First-principles data

- cubic RuAl intermetallic in Pm-3m, no. 221, Br_i, in equilibrium with Br2 at 1 bar, compound phases excluded: PBEsol on rescaled r2SCAN geometries (remark: not checked against measurements; the small cell strains the interstitial, raising its energy) base-10 logarithm of the solid solubility of bromine at 100 °C in atoms per matrix atom -94.3, base-10 logarithm of the solid solubility of bromine at 400 °C in atoms per matrix atom -54.5, base-10 logarithm of the solid solubility of bromine at 800 °C in atoms per matrix atom -36.0
- cubic IrAl intermetallic in Pm-3m, no. 221, Br_i, in equilibrium with Br2 at 1 bar, compound phases excluded: RPBE on rescaled r2SCAN geometries (remark: not checked against measurements; the real crystal is probably full of vacancies, unlike this ideal one; the small cell strains the interstitial, raising its energy) base-10 logarithm of the solid solubility of bromine at 100 °C in atoms per matrix atom -142.4, base-10 logarithm of the solid solubility of bromine at 400 °C in atoms per matrix atom -80.8, base-10 logarithm of the solid solubility of bromine at 800 °C in atoms per matrix atom -52.2
- Co in Fm-3m, Br trapped at a vacancy, ferromagnetic, vacancies in equilibrium, under 1 bar of Br2, if no compound forms: r2SCAN on rescaled RPBE geometries (remark: not checked against measurements; this functional tends to overestimate metals' moments) base-10 logarithm of the solid solubility of bromine at 100 °C in atoms per matrix atom -52.1, base-10 logarithm of the solid solubility of bromine at 400 °C in atoms per matrix atom -30.6, base-10 logarithm of the solid solubility of bromine at 800 °C in atoms per matrix atom -20.5